Calculated properties

We ran transition-state theory on r2SCAN+rVV10 on the reaction [C4H9S]* + Ta(NtBu)(NMe2)3 → NMe2* + [C4H9S]Ta(NtBu)(NMe2)2 (Ta(NtBu)(NMe2)3 = (tert-butylimido)tris(dimethylamido)tantalum) at a full inhibitor layer of butanethiol (bound by BuSH → C4H9S* + ½ H2; 5.9 per nm²) on bare molybdenum(110) (1.54 nm² supercell, gas pressure 10 Pa) (remark: not checked against measurements; a surface atom is drawn up, over an unknown barrier; an inhibitor lifts off the surface, over an unknown barrier; from a constrained structure, not a true saddle; the final products' energy is unknown; with estimated vibrations) and found that its log₁₀ of the net reaction rate per surface site (s⁻¹) at 150 °C, side reactions ignored is -101.9, its log₁₀ of the net reaction rate per surface site (s⁻¹) at 250 °C, side reactions ignored is -83.6 and its log₁₀ of the net reaction rate per surface site (s⁻¹) at 350 °C, side reactions ignored is -71.2.

We ran transition-state theory on rev-vdW-DF2//r2SCAN+rVV10 on the reaction [C4H9S]* + Ru(EtCp)2 → EtCp* + [C4H9S]Ru(EtCp) (Ru(EtCp)2 = bis(ethylcyclopentadienyl)ruthenium) at a full inhibitor layer of butanethiol (bound by BuSH + OH* → C4H9S* + H2O; 3.8 per nm²), less one molecule per cell, on disordered RuO2/Ru(0001) with 3.8 OH nm⁻², a stand-in for ruthenium's native oxide (1.57 nm² supercell, gas pressure 10 Pa) (remark: not checked against measurements; from a constrained structure, not a true saddle; its electronic state is in doubt; one patch of a glass that a learned potential made; the reference layer relaxed to a lower form; with estimated vibrations) and found that its log₁₀ of the net reaction rate per surface site (s⁻¹) at 150 °C, side reactions ignored is -32.8, its log₁₀ of the net reaction rate per surface site (s⁻¹) at 250 °C, side reactions ignored is -25.7 and its log₁₀ of the net reaction rate per surface site (s⁻¹) at 350 °C, side reactions ignored is -20.9.

When tris(acetylacetonato)ruthenium adsorbed on a full inhibitor layer of butanethiol (bound by BuSH → C4H9S* + ½ H2; 5.7 per nm²), less one molecule per cell, on bare ruthenium(0001) (1.57 nm² supercell, gas pressure 10 Pa) is calculated with transition-state theory on optB88-vdW//r2SCAN+rVV10 (remark: not checked against measurements; with estimated vibrations), the log10 θ_mol,eq (fractional, non-reactive) at 250 °C is -3.7.

When the reaction O-H* + Hf(NEtMe)4 → O-Hf(NEtMe)3* + HNEtMe (Hf(NEtMe)4 = tetrakis(ethylmethylamido)hafnium) on α-cristobalite SiO2(101) with 4.9 Q³ silanols per nm² (1.63 nm² supercell, gas pressure 10 Pa) is calculated with transition-state theory on optB88-vdW//r2SCAN+rVV10 (remark: not checked against measurements; an upper limit), the Ea for desorption of the gaseous product (Arrhenius, 250 °C) is 0.75 eV and the decadic logarithm of the rate constant for release of the gaseous product from the surface in s⁻¹ at 250 °C is 12.0.

When Mo(CO)6 adsorbed on a full inhibitor layer of trimethoxy(phenyl)silane (bound by SiPh(OMe)3 + H* → SiC8H11O2* + CH4O; 1.8 per nm²), less one molecule per cell, on amorphous Al2O3 with 7.2 OH per nm² (1.11 nm² cell) is calculated with optB88-vdW//r2SCAN+rVV10 (remark: not checked against measurements; one patch of a glass that a learned potential made; the slab has a lower form), the molecular E_ads, negative for exothermic adsorption is -1.00 eV.

We ran transition-state theory on rev-vdW-DF2//r2SCAN+rVV10 on bis(hexafluoroacetylacetonato)copper adsorbed on a full inhibitor layer of butanethiol (bound by BuSH → C4H9S* + ½ H2; 6.1 per nm²), less one molecule per cell, on bare copper(111) (supercell area of 1.48 nm²) (remark: not checked against measurements; the adsorbed precursor is ionized, so this holds only at about one per cell; with estimated vibrations) and found that its Arrhenius E_des for intact molecular desorption at 250 °C is 0.97 eV, its log10(k_des/s⁻¹) for molecular desorption at 150 °C is 7.2, its log10(k_des/s⁻¹) for molecular desorption at 250 °C is 9.4 and its log10(k_des/s⁻¹) for molecular desorption at 350 °C is 10.9.

When the reaction O-H* + Hf(NMe2)4 → O-Hf(NMe2)3* + HNMe2 (with further changes of bonds; Hf(NMe2)4 = tetrakis(dimethylamido)hafnium) on GaN(0001), with OH on three in four of the top Ga atoms and H2O on the rest (1.05 nm² cell) is calculated with optB88-vdW//r2SCAN+rVV10 (remark: r2SCAN+rVV10 missed its lab check on barriers; a lower path may exist; a lower, reacted state exists; the polar slab has an unscreened field; the slab has a lower form), the activation barrier from the adsorbed state is 0.31 eV.

When the reaction Ru(EtCp)2 → C14H17Ru* + H* (by C-H scission; Ru(EtCp)2 = bis(ethylcyclopentadienyl)ruthenium) at a full inhibitor layer of aniline (bound by aniline + OH* → C6H6N* + H2O; 2.7 per nm²) on model native oxide of Mo: a-MoO3, 4.1 OH nm⁻² (1.46 nm² supercell, gas pressure 10 Pa) is calculated with transition-state theory on HSE06-D3(BJ)//r2SCAN+rVV10 (remark: not checked against measurements; from a constrained structure, not a true saddle; one patch of a glass that a learned potential made; with estimated vibrations), the Arrhenius Ea of the reaction from the adsorbed state at 250 °C is 1.56 eV, the log10 of the rate constant from the adsorbed state in s⁻¹ at 250 °C is -1.5, the log10 of the reverse rate constant in s⁻¹ at 250 °C is 2.2 and the log10(r_fwd / s⁻¹) per site at 250 °C, reverse reaction neglected is -6.7.

We ran rev-vdW-DF2//r2SCAN+rVV10 on the reaction C2H3O2* + H2 → AcOH + H* at a full inhibitor layer of acetic acid (bound by AcOH → C2H3O2* + ½ H2; 5.6 per nm²) on clean TiN(100) (supercell area of 1.78 nm²) (remark: r2SCAN+rVV10 missed its lab check on layers' densities and losses; a lower path may exist; the saddle may be that of another motion; the top comes before the co-reactant splits) and found that its activation barrier from the adsorbed state is 1.23 eV and its ETS − E(separated reactants) is 1.13 eV.

We ran r2SCAN+rVV10 on a full inhibitor layer of (dimethylamino)trimethylsilane (bound by SiMe3(NMe2) + H* → SiC3H9* + C2H7N) on OH-covered m-HfO2(-111) (terminal hydroxyls: 2.3 nm⁻², bridging hydroxyls: 2.3 nm⁻²) (inhibitor coverage 3.1 nm⁻² (molecules), 1.31 nm² cell) (remark: this method missed its lab check on layers' densities and losses) and found that its mean reaction energy, ΔE_rxn, per molecule is -1.02 eV.

When the reaction Ru(dmpd)* + H2 → RuH* + Hdmpd on AlN(0001), with NH2 on three in four of the top Al atoms and NH3 on the rest, carrying the product of N-H* + Ru(dmpd)2 → N-Ru(dmpd)* + Hdmpd (1.00 nm² cell, gas at 10 Pa) is calculated with transition-state theory on r2SCAN+rVV10 (remark: not checked against measurements; a structure isn't fully relaxed; the polar slab has an unscreened field; the precursor's own reaction is doubtful; the reference surface relaxed to a lower form), the Ea for desorption of the gaseous product (Arrhenius, 250 °C) is 2.65 eV, the log10 A (s⁻¹) for desorption of the gaseous product at 250 °C is 19.4 and the decadic logarithm of the rate constant for release of the gaseous product from the surface in s⁻¹ at 250 °C is -6.2.

We ran optB88-vdW//r2SCAN+rVV10 on the reaction MoCp2H2 → C10H11Mo* + H* (by C-H scission; MoCp2H2 = bis(cyclopentadienyl)dihydridomolybdenum) at a full inhibitor layer of butanethiol (bound by BuSH → C4H9S* + ½ H2; 6.1 per nm²), less one molecule per cell, on bare tungsten(110) (supercell area of 1.48 nm²) (remark: not checked against measurements; the inhibitors move aside, over an unknown barrier; the reference layer relaxed to a lower form) and found that its reaction energy before product desorption, relative to the separated reactants is 0.17 eV.

We ran HSE06-D3(BJ)//r2SCAN+rVV10 on the reaction Ru(EtCp)* + H2 → RuH(EtCp)* + H* (with that H on an atom that held the fragment) on β-Si3N4(0001) with 6.0 OH and 6.0 NH per nm², carrying the product of O-H* + Ru(EtCp)(dmpd) → O-Ru(EtCp)* + Hdmpd (supercell area of 1.50 nm²) (remark: not checked against measurements; the reference surface relaxed to a lower form; the slab has a lower form) and found that its ETS − E(separated reactants) is 0.71 eV and its reaction energy before product desorption, relative to the separated reactants is -0.03 eV.

We ran transition-state theory on ωB97M-V//r2SCAN+rVV10 on the reaction Ru(dmbd)(CO)3 → Ru(dmbd)(CO)2* + CO (Ru(dmbd)(CO)3 = tricarbonyl(2,3-dimethylbutadiene)ruthenium) on H-terminated Si0.5Ge0.5(100)-(2×1) (one H per dimer atom) (1.22 nm² supercell, gas pressure 10 Pa) (remark: not checked against measurements; one random arrangement of the alloy; with estimated vibrations) and found that its Ea for desorption of the gaseous product (Arrhenius, 250 °C) is 0.08 eV and its decadic logarithm of the rate constant for release of the gaseous product from the surface in s⁻¹ at 250 °C is 11.7.

When the reaction Hf(NMe2)4 → Hf(NMe2)3* + NMe2* (Hf(NMe2)4 = tetrakis(dimethylamido)hafnium) on clean TiC(100) (1.21 nm² supercell, gas pressure 10 Pa) is calculated with transition-state theory on rev-vdW-DF2//r2SCAN+rVV10 (remark: this method missed its lab check on sticking probabilities; crowded by its periodic images), the Arrhenius Ea of the reaction from the adsorbed state at 250 °C is 1.02 eV, the log10 of the rate constant from the adsorbed state in s⁻¹ at 250 °C is 3.8, the log10 of the reverse rate constant in s⁻¹ at 250 °C is 6.5 and the log10(r_fwd / s⁻¹) per site at 250 °C, reverse reaction neglected is 3.6.

When the reaction Ru(EtCp)2 → Ru(EtCp)* + EtCp* (Ru(EtCp)2 = bis(ethylcyclopentadienyl)ruthenium) at a full inhibitor layer of aniline (bound by aniline → C6H6N* + H*; 2.7 per nm²), less one molecule per cell, on bare NiSi(010), in the setting Pnma, whose b is the shortest axis (1.13 nm² cell) is calculated with optB88-vdW//r2SCAN+rVV10 (remark: not checked against measurements; crowded by its periodic images; from a constrained structure, not a true saddle; the slab has a lower form), the activation barrier from the adsorbed state is 1.49 eV.